Calculated properties

r²SCAN+rVV10 run on SrAcFeO4 [No. 107], neutral iron vacancy (VFe), pure-element reservoirs, 35-atom supercell (remark: doubtful: it includes the strain energy of another functional's geometry) finished: formation energy = 3.36 eV
hybrid DFT (HSE06) run on Ti3AlN2 [No. 194], bismuth substitutional on titanium (BiTi) (6-fold site), on 1 of 24 sublattice sites finished: density of states within about 0.4 eV of the Fermi level = 0.372 states/eV per atom